DFT results

crystal	system	theory	smallest bond length d(N–Ga) [angstrom]	distance from N to its farthest bonded Ga neighbor [angstrom]
GaN(10-10), with one F on each top Ga and one H on each top N	surface N atom (bonded to 4 Ga; 2.5 Å below the surface's top heavy atom; one of 6 alike)	r2SCAN+rVV10	1.93	1.94